{"compound": "Bi1 Li1 Nb1 O6 Sc1", "space_group": "Pm", "method": "DFT (PBEsol)", "remark": "doubtful: the cell and its end members may not have kept one structure", "energy of mixing from LiBi2NbO6 and LiSc2NbO6 in the Pm structure [meV/atom]": -42.60}